First-principles data

| Crystal | Space group | Theory | Remark | Formation energy [eV per atom] |
|---|---|---|---|---|
| LaAgLi | P-6m2 | PBE | - | -0.2 |
| CsPbCl3 | Amm2 | r2SCAN | doubtful: it includes the strain energy of another functional's geometry | -1.8 |
| Na2HgSn | F-43m | PET-OMAD-S (machine-learned potential) | - | -0.2 |
| Ca2H3AsO6 | P-62m | PBEsol+D3(BJ)-ATM | doubtful: it includes the strain energy of another functional's geometry | -1.7 |